With GGA-PBEsol, we obtain for the V_Al–Y_Al complex in sapphire (Al₂O₃) (in the lowest form on its migration path) (remark: a rival form or path lies close; not checked against measurements) a relaxation volume in charge state -3 with the Fermi level at the valence band maximum of 17.0 Å3 and a relaxation volume for q = -3, E_F at the CBM of -7.6 Å3.
With r²SCAN, we obtain for interstitial Ru in amorphous W₆₄B₂₀N₁₆ (relaxed from the largest voids, mean over sites) (remark: a learned potential made the glass) a Bader charge of Ru at rest of -0.29 e, a Ru Bader volume at the local minimum of 14.7 Å3, a m_Ru at the local minimum of 0.0 Bohr magnetons and a d_min(Ru–X) at rest, X = any neighbouring atom of 2.07 Å.
Calculations on the band of the antisymmetric N-H stretch of weakly hydrogen-bonded NH2 bonded to Si (4 modes per cell) at the reacting site before the step N-MoF5* + NH3 → N-MoF4(NH2)* + HF (earlier: MoF6 binds at N-H and loses F as HF; one surface proton had also moved) on β-Si₃N₄(0001) with 6.0 NH₂/nm² and 6.0 NH/nm² (1.5 nm² cell) with r2SCAN+rVV10 (remark: such values missed their lab check in r2SCAN+rVV10; rough for a hydrogen-bonded group) yield a Morse-estimated fundamental ν_01 of 3453 cm-1.
With ωB97M-V/SMD//B3LYP-D4 with no outer waters, we obtain for the formation of [Au(C₅H₇O₂)(H₂O)₃]²⁺ from [Au(H₂O)₄]³⁺ and C₅H₇O₂⁻ in aqueous solution with release of H₂O (ligand, in any protonation state: acetylacetonate) (remark: this method missed its lab check; the method's mean absolute error on like measurements is 8.1 log units; a structure keeps a stray imaginary mode) a log10 of the association constant at 25 °C of 48.1 and a standard Gibbs energy of reaction (Δ_rG°) at 25 °C of -274.4 kJ mol⁻¹.
Calculations on a Ga atom (with a share of the trapped electrons; neighbours O at 1.89, 1.89 and 1.99 Å; nearest metal Zn at 2.50 Å; 1.43 Å from the defect) at an O vacancy holding one H (charge -1; as H on metal; the missing O was bonded to 2 Ga and 1 Zn; nearest metals Zn at 1.4 Å, Ga at 1.4 Å, Ga at 2.0 Å, Zn at 3.4 Å and Zn at 3.7 Å) in amorphous InGaZnO4 (cooled at 3 K/ps) with r²SCAN (remark: such values missed their lab check; a learned potential made the glass; it may ionize in a larger cell; metals trap two of the electrons, and in HSE06 such forms are almost never as stable as charge +1) yield a C_Q(⁷¹Ga) of -23.8 MHz and an electric field gradient asymmetry parameter of 0.74.
With r2SCAN+rVV10, we obtain for a cell of 16 MgO formula units in the NaCl structure with 1 Be substituting for Mg ((001) film clamped to the lattice of NbN, space group Cm, pseudocubic axes a ≤ b) (remark: this method missed its lab check; r2SCAN+rVV10 missed a lab check of how strain shifts anatase's soft mode) an ω_soft (E ∥ a) of 220 cm-1, a frequency of the b-polarised soft phonon of 220 cm-1, a soft TO mode frequency for E ∥ c of 494 cm-1, a soft-mode fraction of the ionic dielectric constant along a of 0.17, a proportion of the ionic dielectric response along b arising from the soft phonon of 0.17 and a Δε_soft/ε_ion along c of 0.11.
Calculations on layered hexagonal (held flat) AlN with Zn on 4.17% of the cation sites and Ti on 4.17% of the cation sites (stress-free, one quasi-random Al44Zn2Ti2N48 cell) with HSE06 on r2SCAN+rVV10 geometries (remark: this method missed its lab check) yield a calculated energy gap (counting any defect levels) of 3.11 eV.
Calculations on the gas-phase dissociation SnCl4(py)⁺ (in loosely held pieces) → SnCl4⁺ + pyridine (py: pyridine) with ωB97M-V//ωB97X-D3(BJ) (remark: not checked against measurements; DFT may falsely share the charge between the ion's pieces) yield an energy change on dissociation at 0 K of 2.53 eV.
With r²SCAN, we obtain for interstitial Ca in amorphous Al₂O₃ (Fermi level at mid-gap) (remark: not checked against measurements; a learned potential made the glass) a most stable charge state of 2 e.
Calculations on gaseous ScI2(OH) (name: hydroxodiiodoscandium) with ωB97M-V//ωB97X-D3(BJ) yield a proportion of Sc 3d character in the extra electron's orbital in the optimised anion structure of 60 %, a proportion of Sc 4s character in the extra electron's orbital in the optimised anion structure of 22 %, a contribution from outside the free atoms' occupied shells to the extra electron's orbital in the optimised anion of 17 % and a r_rms of the extra electron's orbital in the relaxed anion of 1.6 Å.
Calculations on a pair of neutral Cl and Rb atoms in vacuum (lowest electronic state found, relative to the separate atoms) with scalar-relativistic LDA (remark: not checked against measurements) yield an interaction energy ΔE_int at 1.1 Å of 83.55 eV, an interaction energy ΔE_int at 1.2 Å of 55.47 eV, an interaction energy ΔE_int at 1.3 Å of 37.66 eV, an interaction energy ΔE_int at 1.4 Å of 26.36 eV, an interaction energy ΔE_int at 1.5 Å of 18.27 eV and an interaction energy ΔE_int at 1.6 Å of 11.88 eV.
With HSE06 at r2SCAN's lattice, we obtain for Zn on In's site next to interstitial H in bixbyite In2O3 (Ia-3) (charge 0, C1 symmetry, local vibrational mode: the 3rd highest of 3, a bend or wag of H across its bond to O) an ω_harm of 1022 cm-1.